Pb2ZrSnO6 [P4mm] was studied in PBEsol (remark: without LO-TO splitting), where its highest optical phonon frequency at Γ equals 720 cm-1. TiCoSi [P-62m, #189] was studied in HSE06, where its calculated bandgap energy equals 0.00 eV.